DFT results

1. trigonal VGa2Se4 (P-3m1, no. 164): HSE06 calculated band gap 0.94 eV
2. rhombohedral AlCdSbTe (R3m, no. 160): r²SCAN+rVV10 formation energy -0.18 eV per atom
3. Hg3ZnS4 (P-43m), gap: HSE06, wavelength: 589, thickness: 500: r²SCAN+rVV10 with independent particles and HSE06's gap spread of the onset of absorption between polarisations 0.00 eV, absorption coefficient at 589 nm 8.69 per μm, limiting solar efficiency of a film 500 nm thick 31.2 %, electronic permittivity by independent particles 7.56
4. hexagonal AlV2N (P6_3/mmc, no. 194): r2SCAN formation energy -0.90 eV per atom
5. monoclinic potassium hexafluoroyttrate: r2SCAN bulk modulus 35 GPa
6. MoIrSi (Pnma): r2SCAN density 12.35 g/cm³, energy above competing phases -35 meV/atom, cohesive energy 6.37 eV/atom, states at Fermi level 0.27 per eV per atom
7. triclinic V2NiTe2O10 (P-1, no. 2), double counting: following, bands: r2scan, kelvin: 600: r²SCAN+DMFT at 600 K with no U on the anions magnetic ions' share of the states at the poorer edge of the gap by DMFT, taken as 0 if there is no gap or a wide band sets it 4 %
8. orthorhombic BaSi6N8 (Imm2, no. 44): r2SCAN shear modulus 115 GPa, Young's modulus 282 GPa